With HSE06, we obtain for tetragonal RaPaO2N in P4/mmm, No. 123 a theoretical E_gap of 3.3 eV.

With r²SCAN, we obtain for CaLa2N2 in Immm a principal component of the electric field gradient at the calcium site of 4.21 ×10²¹ V/m², an asymmetry parameter η of the Ca EFG tensor of 0.19, an absolute value of eQV_zz/h at the calcium nucleus of 4.16 MHz, a highest Ca NQR frequency of 0.888 MHz, a principal component of the electric field gradient at the lanthanum site of -10.9 ×10²¹ V/m² and an asymmetry parameter η of the La EFG tensor of 0.33.

With r²SCAN, we obtain for cubic YRhAgIn in F-43m, No. 216 a formation enthalpy of -0.5 eV atom⁻¹.

With r2SCAN+rVV10, we obtain for monoclinic RbCdScS3 in P21/m, No. 11 a principal component of the electric field gradient at the rubidium site of 1.94 ×10²¹ V/m², an asymmetry parameter η of the Rb EFG tensor of 0.92, an absolute value of eQV_zz/h at the rubidium nucleus of 6.28 MHz, a highest Rb NQR frequency of 3.56 MHz, a principal component of the electric field gradient at the cadmium site of -5.49 ×10²¹ V/m² and an asymmetry parameter η of the Cd EFG tensor of 0.80.

Calculations on monoclinic C7H5Cl2NO in Cc, No. 9 with r2SCAN+rVV10 yield an elastic modulus c11 of 16.1 GPa, an elastic modulus c12 of 10.0 GPa, an elastic modulus c13 of 10.0 GPa, an elastic modulus c22 of 31.3 GPa, an elastic modulus c23 of 8.5 GPa and an elastic modulus c33 of 17.4 GPa.

Calculations on orthorhombic V4WMo3 in Pmmm, No. 47 with r²SCAN yield an ω_p of 7.34 eV, a root-mean-square Fermi velocity of 6.90 ×10⁵ m/s, a bulk resistivity × electron mean free path of 6.72 ×10⁻¹⁶ Ω m², a minimum plasma frequency of 6.84 eV, a max. plasma freq. of 7.73 eV and a product of bulk resistivity and mean free path (ρ_0λ) along the optimal axis of 6.00 ×10⁻¹⁶ Ω m².

Calculations on monoclinic C2H8NO5P in P21/c, No. 14 with r2SCAN+rVV10 yield a b-axis hole effective mass of 4.6 m₀ and a [101] hole mass of 21 m₀.

With r²SCAN, we obtain for orthorhombic Rb5VO4F2 in Amm2, No. 38 a formation enthalpy of -2.5 eV atom⁻¹.